First-principles data

Formula; Case; Method; Remark; Result
(111) surface of silicon with every outermost atom terminated by a single hydrogen atom; etch step (*Si)3Si• + CCl4(g) → (*Si)3SiCl + CCl3(g) (the dangling bond taking Cl from CCl4), 1.15 nm² cell; r2SCAN+rVV10; -; final-state length of the newly formed Si–Cl bond 2.09 Å
Si₀.₅Ge₀.₅(100)-(2×1) with one Cl per dimer atom; "etch step (*Si)GeCl3 → *SiCl + GeCl2(g) (GeCl2 leaving; once the site has reacted with 2 Cl2), at a site where one Ge atom starts bonded to Cl at 2.17, Cl at 2.17, Cl at 2.17, Si at 2.52 Å, 1.22 nm² cell"; r2SCAN+rVV10; "includes the strain of a crowded layer; one random arrangement of the alloy"; product-state length of the new Si-Cl bond 2.06 Å
a-SiO₂ slab carrying 1.4 free OH per nm² of surface; etch step (*O)3Si(OH) + HCl(g) → (*O)3SiCl + H2O(g) (HCl replacing OH), at the Si that starts bonded to O at 1.62, O at 1.63, O at 1.65 and O at 1.66 Å, whose 1.62 Å bond breaks, 1.45 nm² cell; r2SCAN+rVV10; "one patch of a glass that a learned potential made; one site of one small amorphous model; the surface is metastable, as it has a lower form"; final-state length of the newly formed Si–Cl bond 2.04 Å